First-principles data

Within HSE06, ScCoTiSi2 (space group #12) is found to have a calculated electronic band gap of 0.00 eV.
Within PBEsol, the Mn3Fe4Co2Ni(110) surface (space group #47) (4.0 Å thin film) (remark: doubtful) is found to have a calculated electronic band gap of 0.00 eV.
Sr2Cu3S5 (space group #71) was studied in HSE06, where its calculated electronic band gap equals 0.00 eV.
Within PBEsol+DMFT, the WRu4Al3(100) surface (space group #139) (4.2 Å thin film) is found to have a calculated electronic band gap of 0.00 eV.
Ta2Nb3Ni (space group R-3m) was studied in HSE12, where its calculated electronic band gap equals 0.00 eV.
A (100) slab of MgLaY (roughly 8 Å in thickness, outermost Mg sites occupied by In) was studied in PBEsol, where its calculated electronic band gap equals 0.00 eV.
Sb3Se2S (space group #1) was studied in HSE06+D3(BJ), where its calculated electronic band gap equals 0.00 eV.
Cs5AuAs2 (space group #166) was studied in LDA (remark: doubtful: the result may owe much to the strain of another method's geometry), where its calculated electronic band gap equals 0.48 eV.
MgAl2HfO6 (space group #146) was studied in HSE06, where its calculated electronic band gap equals 7.08 eV.
The (10-10) surface of MgYAl4 (space group P-3m1) (9.5 Å film) was studied in HSEsol, where its calculated electronic band gap equals 0.00 eV.
Within HSE06, the Sr2MgSb2(110) surface (space group #36) (9.2 Å thin film) is found to have a calculated electronic band gap of 1.22 eV.
Sc3Mn2PdGe3 (space group #38) was studied in r²SCAN (remark: not the ground state), where its calculated electronic band gap equals 0.00 eV.
In the lab, SnS2 (P-3m1) shows a band gap of 2.27 eV (monolayer). A nanosheet of SnS2 (tin(IV) sulfide) (space group #166) (1-layer-thick film) was studied in LDA, where its calculated electronic band gap equals 1.52 eV.
Within HSEsol, the (010) surface of BaCu2Te2 (space group Pnma) (6.6 Å film) is found to have a calculated electronic band gap of 1.70 eV.
Within HSE06, the Sr5Au4Ge(110) surface (space group #123) (10.6 Å thin film) is found to have a calculated electronic band gap of 0.00 eV.
A nanosheet of CoI3 (space group #148) (thickness of 2 layers) was studied in HSE12s+SOC, where its calculated electronic band gap equals 1.50 eV.
the EuIrSn2(001) surface (space group #63) (15.0 Å thin film) was studied in HSE06, where its calculated electronic band gap equals 0.00 eV.
Within r²SCAN, the FeRhPdZn(110) surface (space group #216) (6.3 Å thin film) is found to have a calculated electronic band gap of 0.00 eV.
The (100) surface of BaMg5Ga2 (space group Immm) (11.2 Å film) was studied in HSE12, where its calculated electronic band gap equals 0.00 eV.
the Ag3Cu2Al2(11-20) surface (space group #160) (7.0 Å thin film) was studied in HLE17, where its calculated electronic band gap equals 0.00 eV.
Zr4TiN5 (space group I4/m) was studied in HSE03, where its calculated electronic band gap equals 0.00 eV.
Zr2TiN3 (space group #190) was studied in HSE06, where its calculated electronic band gap equals 0.00 eV.
Within HSE06+D3(BJ), a sheet of BiTeSe4 (space group P-1) (1 layer) is found to have a calculated electronic band gap of 0.00 eV.
the ZrNiSi(001) surface (space group #139) (19.4 Å thin film) was studied in optB86b-vdW, where its calculated electronic band gap equals 0.00 eV.
Ti5Te4 (space group #87) was studied in HISS, where its calculated electronic band gap equals 0.00 eV.
Within HSEsol, ZrPtSe4 (space group C2/m) is found to have a calculated electronic band gap of 1.02 eV.
Within SCAN, Na2HgSe2 (space group #139) is found to have a calculated electronic band gap of 1.37 eV.
the Cu2CoBr4(101) surface (space group #121) (9.9 Å thin film) was studied in HISS, where its calculated electronic band gap equals 3.71 eV.
Within HSE06, SnPbSi4CGe5 (space group #146) is found to have a calculated electronic band gap of 0.00 eV.
TiZrCoSi2 (space group #22) was studied in HSE06, where its calculated electronic band gap equals 0.00 eV.
Within MS0, the NiCuAl4(10-10) surface (space group #164) (7.3 Å thin film) is found to have a calculated electronic band gap of 0.00 eV.
Within HSE06, a (100) slab of Au2Ag3 (roughly 10 Å in thickness, outermost Ag sites occupied by Cu) is found to have a calculated electronic band gap of 0.00 eV.